r2SCAN run on cubic CuCoTiHf (F-43m) finished: imaginary part of the interband dielectric function at 0.5 eV = 59, imaginary part of the interband dielectric function at 0.75 eV = 56, imaginary part of the interband dielectric function at 1 eV = 33, imaginary part of the interband dielectric function at 1.25 eV = 28, imaginary part of the interband dielectric function at 1.5 eV = 18, imaginary part of the interband dielectric function at 2 eV = 13
r2SCAN run on cubic MoZr2 (Fd-3m) finished: imaginary part of the interband dielectric function at 0.5 eV = 100, imaginary part of the interband dielectric function at 0.75 eV = 61, imaginary part of the interband dielectric function at 1 eV = 54, imaginary part of the interband dielectric function at 1.25 eV = 55, imaginary part of the interband dielectric function at 1.5 eV = 49, imaginary part of the interband dielectric function at 2 eV = 31